crystal; system; functional; remark; E_m (long-range, from the deepest site), q = +1 [eV]
H interstitial in amorphous Sn-Zn-O (Sn:Zn = 1:1); sample #1, 155 atoms; DD-PBE0; "a learned potential made the glass; the activation energy is too high, to judge by measurements on In-Ga-Zn oxides"; 1.50